First-principles data

pyrochlore lead pyrotantalate by HSE06 -> ΔEf -2.27 eV/atom
CsNaV₂O₆ [C2/c, no. 15] by r²SCAN -> ΔEf -2.52 eV/atom
niobium dihydride (NbH₂) [P6₃mc, no. 186] by r²SCAN -> ΔEf -0.24 eV/atom
ScNbB₃ [Cmcm, no. 63] by r²SCAN -> ΔEf -0.87 eV/atom
Rb₂ScInO₄ [P2/m, no. 10] by r²SCAN -> ΔEf -2.31 eV/atom
LaOsN [P4₂/mmc, no. 131] by r²SCAN -> ΔEf -0.72 eV/atom
germanium dioxide (GeO₂) [R3, no. 146] by r2SCAN+rVV10 -> ΔEf -1.73 eV/atom; vs expt.: GeO2 (phase not stated): formation enthalpy = -538 kJ/mol (298 K)
RhPt₂Bi₂Te₂ [R3m, no. 160] by r2SCAN+rVV10 -> ΔEf -0.22 eV/atom
TiO(SeO₄) [P2₁/c, no. 14] by r2SCAN+rVV10 -> ΔEf -1.77 eV/atom
NaTi2Ni3Bi3 [Imm2] by r²SCAN -> ΔEf -0.30 eV/atom
Ir₂GeSi [Pmc2₁, no. 26] by r²SCAN -> ΔEf -0.51 eV/atom
RbGaSi2O6 [C2221] by r²SCAN -> ΔEf -2.70 eV/atom
InGaS₂ [C2/c, no. 15] by r2SCAN+rVV10 -> ΔEf -0.66 eV/atom
WI₂F₆ [C2/m, no. 12] by optB86b-vdW -> ΔEf -2.13 eV/atom
WSi₂As₂P₂ [R3m, no. 160] by r2SCAN+rVV10 -> ΔEf -0.21 eV/atom
TlScTe2 [R-3m] by r2SCAN+rVV10 -> ΔEf -1.08 eV/atom